First-principles data

Cr<sub>2</sub>Te<sub>4</sub>V (C2/m, #12), (001) biaxial strain, ε = -3%; DFT (PBEsol); longest Cr–neighbour distance in the first coordination sphere 2.932 Å; lattice strain perpendicular to the (001) planes 1.626 %
CrO<sub>4</sub>Re (Immm, #71), ε_[001] = +0.75%, uniaxial; DFT (PBE); longest Cr–neighbour distance in the first coordination sphere 2.122 Å; average transverse strain -0.115 %
CrMn<sub>3</sub>O<sub>8</sub> (C2/m, #12), ε_[001] = -1.6%, uniaxial; DFT (PBE); longest Cr–neighbour distance in the first coordination sphere 1.901 Å; average transverse strain 0.642 %
AlCrFeSb (P2<sub>1</sub>, #4), ε_[001] = -2%, uniaxial; DFT (PBE); longest Cr–neighbour distance in the first coordination sphere 3.129 Å; average transverse strain 0.600 %
CrO<sub>2</sub>Pt (C2/m, #12), ε_[001] = -3%, uniaxial; DFT (PBE); longest Cr–neighbour distance in the first coordination sphere 1.979 Å; average transverse strain 1.263 %
Br<sub>3</sub>CrIn (P2<sub>1</sub>/c, #14), (001) biaxial strain, ε = -1.5%; rev-vdW-DF2; longest Cr–neighbour distance in the first coordination sphere 2.564 Å; lattice strain perpendicular to the (001) planes 1.841 %
Cr<sub>3</sub>Ga<sub>2</sub>V<sub>3</sub> (Pmm2, #25); DFT (PBE); longest Cr–neighbour distance in the first coordination sphere 2.893 Å
CCrNTi (Cm, #8), (001) biaxial strain, ε = +2%; DFT (PBEsol); longest Cr–neighbour distance in the first coordination sphere 2.119 Å; lattice strain perpendicular to the (001) planes -1.133 %
C<sub>4</sub>CrMoW<sub>2</sub> (Pmm2, #25), (001) biaxial strain, ε = -0.5%; DFT (PBEsol); longest Cr–neighbour distance in the first coordination sphere 2.117 Å; lattice strain perpendicular to the (001) planes 0.323 %
BrCrS (Pmmn, #59), pressure: 4 GPa; rev-vdW-DF2; longest Cr–neighbour distance in the first coordination sphere 2.471 Å; ΔV/V<sub>0</sub> -10.35 %
CrCuO<sub>2</sub> (C2/m, #12), (001) biaxial strain, ε = -0.5%; DFT (PBEsol); longest Cr–neighbour distance in the first coordination sphere 1.969 Å; lattice strain perpendicular to the (001) planes 0.307 %
CrO<sub>2</sub>Pd (C2/m, #12), ε_[010] = -1.5%, uniaxial; DFT (PBE); longest Cr–neighbour distance in the first coordination sphere 1.983 Å; average transverse strain 0.361 %
CrMo<sub>7</sub>N<sub>8</sub> (Cm, #8), (001) biaxial strain, ε = -1.5%; DFT (PBE); longest Cr–neighbour distance in the first coordination sphere 2.185 Å; lattice strain perpendicular to the (001) planes 0.953 %
Zr2Ti2CrN5 (Immm), +3% uniaxial strain along [100]; DFT (PBEsol); longest Cr–neighbour distance in the first coordination sphere 2.173 Å; average transverse strain -0.727 %
Cr<sub>2</sub>FeKO<sub>8</sub> (C2/m, #12), (001) biaxial strain, ε = +2%; DFT (PBE); longest Cr–neighbour distance in the first coordination sphere 1.687 Å; lattice strain perpendicular to the (001) planes -1.822 %
CrSe<sub>2</sub>V (C2/m, #12), ε_[010] = -1.2%, uniaxial; DFT (PBE); longest Cr–neighbour distance in the first coordination sphere 3.017 Å; average transverse strain 0.371 %